Calculated properties

crystal  symmetry  case  measured  theory  remark  bulk resistivity at room temperature [μΩ-cm]
WC-type NbN  P$\bar{6}$m2, No. 187  -  NbN (phase not stated): resistivity = 58 μΩ cm  GGA-PBEsol  doubtful  30
CaPd$_{2}$Si$_{2}$  I4/mmm, No. 139  on the lattice of CaNi2Si2  -  GGA-PBEsol  -  19
AlB2-type MgB$_{2}$  P6/mmm, No. 191  +1.6% uniaxial strain along [0001], other dimensions held  unstrained MgB2 (P6/mmm): resistivity = 16 μΩ cm (single crystal, 270 K, approximate)  r²SCAN  -  7
HfZrTiN$_{3}$  I4mm, No. 107  -  -  GGA-PBEsol  -  24
ZnIn$_{2}$  Fm$\bar{3}$m, No. 225  on the lattice of AuIn2  -  r²SCAN  -  9
Ta  Im-3m  +1.5% biaxial strain in the (001) plane  unstrained Ta (bcc, Im-3m): resistivity = 13 μΩ cm (bulk)  r²SCAN  -  15
Rh2P  Fm-3m  -  -  r²SCAN  -  4
Pd  Fm$\bar{3}$m, No. 225  +1.5% biaxial strain in the (001) plane  unstrained Pd (Fm-3m): resistivity = 10.8 μΩ cm (bulk value)  r²SCAN  -  10